DFT results

- tetragonal V6Mn4CoPd (space group No. 139): PBEsol net magnetic moment 0.09 μB per atom
- monoclinic Mg2V2I3Br5 (space group No. 8): vdW-DF-cx (remark: not the ground state) net magnetic moment 0.50 μB per atom
- ErSi2 (space group P6/mmm): LDA (remark: not the ground state) net magnetic moment 0.71 μB per atom
- rhombohedral CuPtF6 (space group No. 148), ε_[0001] = -1%, uniaxial: HSE06 net magnetic moment 0.12 μB per atom
- L12 Fe3Ga, (001) biaxial strain, ε_∥ = +2%, ε_⊥ = 0: r2SCAN+SOC net magnetic moment 1.85 μB per atom
- rhombohedral InVO2 (space group No. 166): PBEsol+SOC net magnetic moment 0.43 μB per atom
- Sr2IrBiO6 (space group P-1), on the lattice of Ba2IrBiO6: HSE06 net magnetic moment 0.20 μB per atom
- orthorhombic MgNiO2 (space group No. 47), ε_[001] = -1.5%, uniaxial: PBEsol+U net magnetic moment 0.00 μB per atom